When MnCuAu2 (Pmmn) is calculated with DFT (r2SCAN), the C11 is 210 GPa, the C12 is 106 GPa, the C13 is 93.3 GPa, the C22 is 156 GPa, the C23 is 131 GPa and the C33 is 192 GPa.

We ran r²SCAN+rVV10 on RbIn3S5 (P2/m) and found that its C44 is 20.8 GPa, its C55 is 20.5 GPa, its C66 is 12.1 GPa, its C15 is 5.0 GPa, its C25 is 4.9 GPa and its C35 is 3.9 GPa.

We ran DFT (r2SCAN) on ScGe (Cmcm) and found that its C44 is 79.7 GPa, its C55 is 81.3 GPa and its C66 is 62.4 GPa.

We ran DFT (r2SCAN) on SrPd8Cu4 (I4/mmm) and found that its C11 is 230 GPa, its C12 is 94.4 GPa, its C13 is 105 GPa, its C33 is 211 GPa, its C44 is 43.9 GPa and its C66 is 43.6 GPa.

We ran DFT (r2SCAN) on Mn3Ir (P4/mmm) and found that its C11 is 220 GPa, its C12 is 104 GPa, its C13 is 105 GPa, its C33 is 215 GPa, its C44 is 129 GPa and its C66 is 136 GPa.

When YMgPd5As2 (P4/mmm) is calculated with DFT (r2SCAN), the C11 is 190 GPa, the C12 is 66.7 GPa, the C13 is 122 GPa, the C33 is 174 GPa, the C44 is 35.0 GPa and the C66 is 33.1 GPa.

We ran DFT (r2SCAN) on Ni9RuAl2 (P4/mmm) and found that its C11 is 286 GPa, its C12 is 161 GPa, its C13 is 167 GPa, its C33 is 273 GPa, its C44 is 142 GPa and its C66 is 140 GPa.

We ran DFT (r2SCAN) on ScZrSnC (P6_3mc) and found that its C11 is 237 GPa, its C12 is 62.7 GPa, its C13 is 58.6 GPa, its C33 is 224 GPa and its C44 is 72.8 GPa.

When MoPt12Ga3 (P4/mmm) is calculated with DFT (r2SCAN), the C11 is 335 GPa, the C12 is 200 GPa, the C13 is 197 GPa, the C33 is 328 GPa, the C44 is 90.4 GPa and the C66 is 99.7 GPa.

We ran DFT (r2SCAN) on Y2Ir3ZnGe4 (P-4m2) and found that its C11 is 193 GPa, its C12 is 106 GPa, its C13 is 133 GPa, its C33 is 224 GPa, its C44 is 35.4 GPa and its C66 is 17.7 GPa.

When Au2ZnAl2 (Pmmn) is calculated with DFT (r2SCAN), the C11 is 185 GPa, the C12 is 75.6 GPa, the C13 is 97.5 GPa, the C22 is 180 GPa, the C23 is 103 GPa and the C33 is 143 GPa.

When CaAsSe3 (P1) is calculated with r²SCAN+rVV10, the C24 is -8.0 GPa, the C25 is -6.8 GPa, the C26 is -4.4 GPa, the C34 is 5.2 GPa, the C35 is 1.4 GPa and the C36 is 1.6 GPa.

When NbWB3 (Cmcm) is calculated with DFT (r2SCAN), the C11 is 514 GPa, the C12 is 225 GPa, the C13 is 201 GPa, the C22 is 600 GPa, the C23 is 166 GPa and the C33 is 616 GPa.

We ran DFT (r2SCAN) on La2Mo2O9 (P1) and found that its C44 is 28.5 GPa, its C55 is 36.7 GPa, its C66 is 34.7 GPa, its C14 is -5.5 GPa, its C15 is 6.2 GPa and its C16 is -8.7 GPa.

We ran DFT (r2SCAN) on Sr4Pd5P5 (Cmcm) and found that its C44 is 40.2 GPa, its C55 is 39.7 GPa and its C66 is 49.9 GPa.

We ran DFT (r2SCAN) on Pr5As2O10Cl (C2/m) and found that its C11 is 216 GPa, its C12 is 84.2 GPa, its C13 is 69.6 GPa, its C22 is 180 GPa, its C23 is 42.1 GPa and its C33 is 132 GPa.